Task: estimate the TASK on r2SCAN+rVV10 geometries result for γ-InSe (R3m) with As on 3.12% of the Se sites (5.3×10²⁰ cm⁻³) (bulk layered crystal, periodic array of neutral dopants, site beside 3 In (in its layer's lower half, along z), at the undoped r2SCAN+rVV10 lattice, site symmetry 3m, no spin-orbit coupling) (remark: the same calculation in HSE06 missed its lab check; another form is close in energy, and other methods may prefer it).
Answer: c-axis optical mass m*_opt (undoped host, rigid bands, same hole concentration) 0.273 m_e and conductivity effective mass perpendicular to c for the undoped host with rigid bands at the same hole concentration 1.32 m_e